Simulation summary

| Crystal | System | Theory | Remark | Result |
|---|---|---|---|---|
| clean Ru(0001) | reaction MoCl5 → MoCl4* + Cl* at a full inhibitor layer of acetylacetone (enol) (bound by Hacac → C5H7O2* + ½ H2; 2.5 per nm²), 1.57 nm² cell, gas at 10 Pa | transition-state theory on optB88-vdW//r²SCAN+rVV10 | not checked against measurements; from a constrained structure, not a true saddle; its electronic state is in doubt; the inhibitors move aside, over an unknown barrier; the rate leaves out the wait in a deeper state, so may be far too fast; the top may be a constrained point on the way into the layer; with estimated vibrations | log10 of the rate constant of the reverse reaction in s⁻¹ at 400 °C -8.5; log10 of the reaction probability at 400 °C 0.0 |
| bare W(110) | reaction Hf(NEtMe)4 → C12H31HfN4* + H* (by C-H scission; Hf(NEtMe)4 = tetrakis(ethylmethylamido)hafnium) at a full inhibitor layer of butanethiol (bound by BuSH → C4H9* + S* + ½ H2; 2.7 per nm²), 1.48 nm² cell, gas at 10 Pa | transition-state theory on optB88-vdW//r²SCAN+rVV10 | not checked against measurements; a product has no bond to the surface, and might desorb; the inhibitors move aside, over an unknown barrier; with estimated vibrations | log10 of the rate constant of the reverse reaction in s⁻¹ at 250 °C 9.3 |
| bare Cu(111) | reaction [C2H5O]* + Hf(NEtMe)4 → NEtMe* + [C2H5O]Hf(NEtMe)3 (Hf(NEtMe)4 = tetrakis(ethylmethylamido)hafnium) at a full inhibitor layer of ethanol (bound by EtOH → C2H5O* + ½ H2; 4.7 per nm²), 1.48 nm² cell, gas at 10 Pa | transition-state theory on r²SCAN+rVV10 | not checked against measurements; a surface atom is drawn up, over an unknown barrier; from a constrained structure, not a true saddle; with estimated vibrations | log10 of the rate constant of the reverse reaction in s⁻¹ at 250 °C 9.2 |
| bare Mo(110) | reaction MoCl5 → MoCl4* + Cl* at a full inhibitor layer of 3-hexyne (bound by hexyne → C6H9* + ½ H2; 3.3 per nm²), 1.54 nm² cell, gas at 10 Pa | transition-state theory on rev-vdW-DF2//r²SCAN+rVV10 | not checked against measurements; a product has no bond to the surface, and might desorb; each molecule is taken to wait as the bound ion; from a constrained structure, not a true saddle; the top may be a constrained point on the way into the layer; with estimated vibrations | log10 of the rate constant of the reverse reaction in s⁻¹ at 400 °C 5.6 |
| amorphous Al<sub>2</sub>O<sub>3</sub> with 7.2 OH/nm² | reaction [C6H5N]H* + Ru(EtCp)2 → [C6H5N]Ru(EtCp)* + EtCpH (Ru(EtCp)2 = bis(ethylcyclopentadienyl)ruthenium) at a full inhibitor layer of aniline (bound by aniline + OH* → C6H6N* + H2O; 4.5 per nm²), less one molecule per cell,, 1.11 nm² cell, gas at 10 Pa | transition-state theory on HSE06-D3(BJ)//r²SCAN+rVV10 | not checked against measurements; a higher saddle may lie on the way; one patch of a glass that a learned potential made; the slab has a lower form; with estimated vibrations | log10 of the rate constant of the reverse reaction in s⁻¹ at 250 °C 4.8; log10 of the reaction probability at 250 °C -39.4 |
| amorphous HfO<sub>2</sub> with 6.7 OH/nm² | reaction [C4H10N]* + HfCp(NMe2)3 → NMe2* + [C4H10N]Hf(C5H5)(NMe2)2 (HfCp(NMe2)3 = (cyclopentadienyl)tris(dimethylamido)hafnium) at a full inhibitor layer of butylamine (bound by BuNH2 + OH* → C4H10N* + H2O; 4.2 per nm²), less one molecule per cell,, 1.19 nm² cell, gas at 10 Pa | transition-state theory on HSE06-D3(BJ)//r²SCAN+rVV10 | not checked against measurements; from a constrained structure, not a true saddle; in the adsorbed product the ligand only bridges to the surface; one patch of a glass that a learned potential made; the constraint may raise the top; with estimated vibrations | log10 of the rate constant of the reverse reaction in s⁻¹ at 250 °C 9.0 |
| bare TiN(100) | reaction [C6H3N3]H* + RuO4 → [C6H3N3]ORuO2(OH)* at a full inhibitor layer of benzotriazole (bound by benzotriazole → C6H4N3* + ½ H2; 5.0 per nm²), 1.78 nm² cell, gas at 10 Pa | transition-state theory on optB88-vdW//r²SCAN+rVV10 | not checked against measurements; from a constrained structure, not a true saddle; the true top may be higher; with estimated vibrations | log10 of the rate constant of the reverse reaction in s⁻¹ at 250 °C -0.1; log10 of the reaction probability at 250 °C -4.4 |
| clean Co(0001) | reaction MoCl5 → MoCl4* + Cl* at a full inhibitor layer of 3-hexyne (bound by hexyne → C6H9* + ½ H2; 3.4 per nm²), 1.47 nm² cell, gas at 10 Pa | transition-state theory on rev-vdW-DF2//r²SCAN+rVV10 | not checked against measurements; a product has no bond to the surface, and might desorb; each molecule is taken to wait as the bound ion; from a constrained structure, not a true saddle; with estimated vibrations | log10 of the rate constant of the reverse reaction in s⁻¹ at 400 °C 8.9 |
| amorphous SiO<sub>2</sub> with 4.1 OH/nm² | reaction OH* + pyrrole → NC4H4* + H2O, 1.45 nm² cell, gas at 10 Pa | transition-state theory on optB88-vdW//r²SCAN+rVV10 | r2SCAN+rVV10 missed its lab check on sticking probabilities; an approximate top, which may be no true saddle; one patch of a glass that a learned potential made; the slab has a lower form | log10 of the rate constant of the reverse reaction in s⁻¹ at 250 °C 10.0; log10 of the reaction probability at 250 °C -11.2 |
| amorphous Si3N4 with 4.3 NH2 and 4.3 NH per nm², carrying the product of Mo(C6H6)2 → Mo(C6H6)* + C6H6 | reaction Mo(C6H6)* + H2 → MoH(C6H6)* + H* (with that H on an atom that held the fragment, with further changes of bonds), 1.16 nm² cell, gas at 10 Pa | transition-state theory on HSE06-D3(BJ)//r²SCAN+rVV10 | not checked against measurements; a lower path may exist; its edge-sharing tetrahedra may be unusually reactive; one patch of a glass that a learned potential made; other bonds change too; the precursor's own reaction is doubtful; the slab has a lower form | log10 of the rate constant of the reverse reaction in s⁻¹ at 250 °C 1.5 |
| clean TiSi<sub>2</sub>(001) with the C54 structure | reaction HfCp2Me2 → C12H15Hf* + H* (by C-H scission; HfCp2Me2 = bis(cyclopentadienyl)dimethylhafnium), 1.57 nm² cell, gas at 10 Pa | transition-state theory on rev-vdW-DF2//r²SCAN+rVV10 | this method missed its lab check on sticking probabilities; a lower, reacted state exists; its electronic state is in doubt; other bonds change too; the slab has a lower form | log10 of the rate constant of the reverse reaction in s⁻¹ at 250 °C 12.6 |